Calculated properties

monoclinic Ca3Ga2N4 (space group C2/c); the study of doping limits (r²SCAN, against HSE06's band edges); n-type doping limit below the conduction-band bottom 0.73 eV; p-type doping limit above the valence-band top 0.31 eV